Computed values

Q: What does PBE+D3(BJ) give for Ca$_{3}$ZnF$_{8}$ (Pm$\bar{3}$m) (remark: doubtful: it includes the strain energy of another functional's geometry)?
A: The CaF$_{2}$–ZnF$_{2}$ mixing energy (Fm$\bar{3}$m endmembers as reference) is 24.25 meV atom⁻¹.